{"compound": "wurtzite AlN", "space_group": "P63mc", "system": "vacancy of N, charge -2, spin 1/2, about Cs symmetry, nucleus: Al with 3 N at 2.02 to 2.04 Å, with the most spin", "method": "DD-PBE0 on HSE06 geometries", "²⁷Al C_Q [MHz]": 2.68, "Voronoi atomic spin population ρ [electrons]": 0.222}
{"compound": "α-Al2O3", "space_group": "R-3c", "system": "vacancy of O next to interstitial H, charge 0, spin 1/2, about C1 symmetry, nucleus: Al with 1 H at 1.65 Å and 5 O at 1.85 to 2.00 Å, 3.43 Å from the atom with the most spin", "method": "HSE06", "remark": "this charge is never the stable one", "²⁷Al C_Q [MHz]": -6.05, "EFG asymmetry parameter η": 0.50, "Voronoi atomic spin population ρ [electrons]": 0.044, "atomic s spin population ρ_s (PAW sphere) [electrons]": 0.026, "p-orbital spin population in the atom's PAW sphere [electrons]": 0.025, "N_d↑ − N_d↓ in the atom's PAW sphere [electrons]": 0.008}